According to r2SCAN+rVV10, tetragonal Ni₂PtPd (space group P4/mmm) (remark: doubtful: it includes the strain energy of another functional's geometry) has an energy of formation of -0.05 eV/atom. At the PET-MAD-S 1.6 (machine-learned potential) level, trigonal RbHgBiF₆ (space group P312) shows an energy of formation of -2.32 eV/atom. At the PBEsol level, SrLuZn2Si2 (space group P-3m1) shows an energy of formation of -0.52 eV/atom. At the PBEsol+D3 level, CuSiAsS (space group R3m) (remark: doubtful: it includes the strain energy of another functional's geometry) shows an energy of formation of -0.33 eV/atom.